{"compound": "Pt1 Sn1 Te4", "space_group": "#10", "system": "neutral antisite Pt on the Sn sublattice, cell size N_atoms = 24", "method": "DFT (PBE)", "density of states within about 0.4 eV of the Fermi energy [states/eV per atom]": 0.365}
{"compound": "TiCrC2", "space_group": "R-3m", "method": "DFT (PBEsol)", "density of states within about 0.4 eV of the Fermi energy [states/eV per atom]": 0.552}